DFT results

the reaction Cu(s) + HI(g) → CuI(s) + 1/2 H2(g) by RPBE//rev-vdW-DF2 (remark: not checked against measurements) → reaction energy without zero-point or thermal corrections -0.27 eV, reaction free energy at 200 °C with each gas at 1 bar 0.12 eV, reaction free energy at 300 °C with each gas at 1 bar 0.19 eV, reaction free energy at 400 °C with each gas at 1 bar 0.26 eV
amorphous indium gallium zinc oxide with an atomic ratio of In:Ga:Zn = 3:2:1, O atom (neighbours Ga at 1.91 Å (which has 5 O), In at 2.06 Å (6 O), In at 2.18 Å (6 O), In at 2.32 Å (6 O); 2.36 Å from the defect) at an O vacancy (charge +2; the missing O was bonded to 3 In and 1 Zn; nearest metals In at 2.3 Å, In at 2.3 Å, Zn at 2.5 Å, In at 2.5 Å and Ga at 3.4 Å) by HSE06 ΔSCF on r2SCAN geometries (remark: not checked against measurements; a learned potential made the glass; includes a lasting rearrangement of the glass; without the cell's charged background, about 0.2 eV higher per unit of positive charge) → O 1s chemical shift in binding energy, referenced to the average of all O sites in the defect-free film 0.10 eV
(111) facet of MgO, hydroxylated to 13.1 bridging OH per nm², F atom (bonded to C; accepting an H bond from O; one of 2 alike) of intact adsorbed CF2, coverage 1.09 × 10¹⁴ cm⁻² by PBEsol ΔSCF on r2SCAN+rVV10 geometries (remark: not checked against measurements; at best metastable, as a reacted form is lower) → ΔBE(F 1s) vs. F bonded to C in CF2(g) -6.53 eV
α-Al2O3 in R-3c, No. 167, nearest-neighbor C(O)–Zr(Al) pair, charge 0, spin 1/2, about C1 symmetry, nucleus: Zr with 5 O at 2.00 to 2.18 Å and 1 C at 2.04 Å, part of the defect, 2.04 Å from the atom with the most spin by HSE06 (remark: the isotropic part lacks core polarization) → axial hyperfine parameter b of ⁹¹Zr (defined by A∥ = a + 2b) -24.0 MHz
SiC in P63mc, No. 186, O_C at a triple Shockley stacking fault (3SSF) of type (5,3) on (0001), 4H polytype, Zhdanov notation read towards the Si face, charge state 0 by PBEsol on rescaled r2SCAN geometries (VASP) (remark: not checked against measurements; a lower structure may be missing) → segregation energy at the site closest to the fault plane (relative to the bulk cubic site, negative if bound) -0.382 eV, segregation energy E_seg from the bulk cubic (k) site to the most favourable site near the fault (negative for binding) -0.644 eV
RuTi intermetallic in Pm-3m, No. 221, Ca(Ru) by RPBE on r2SCAN geometries (remark: not checked against measurements; may not be converged with the cell's size) → dissolution energy of Ca with elemental bulk Ca and Ru as reference states 4.60 eV
bare Mo(110), N atom (in C8H24N4Ta; bonded to 2 C and Ta; one of 2 alike) of reacted Ta(NMe2)5 (split into C8H24N4Ta (on Mo) and C2H6N (on Mo)), coverage 0.89 per nm² by PBEsol ΔSCF on r2SCAN+rVV10 geometries (remark: not checked against measurements; other products may be lower; the hole is probably overscreened in this small cell; a charge-transfer final state, so the main line may lie higher) → core-level N 1s binding-energy shift (relative to N bonded to 2 C and Ta in gaseous Ta(NMe2)5, a mean over 5 such atoms, after adding the adsorbate-free surface's work function) -0.07 eV
Pca2₁ ZrO2 with Mg on 6.25% and Ta on 12.5% of the cation sites, cell and ions relaxed to zero stress, single Zr26Ta4Mg2O64 SQS cell by LDA (remark: not checked against measurements) → average high-frequency dielectric constant ε_∞ 5.50